Calculated properties

With hybrid DFT (HSE06), we obtain for RbCrI<sub>3</sub> in C2/c a calculated smallest valence-to-conduction band separation at the same k-point of 2.35 eV. With r2SCAN, of the electrons alone, we obtain for Tl<sub>2</sub>PdCl<sub>4</sub> in P4/mmm a RI of 1.913.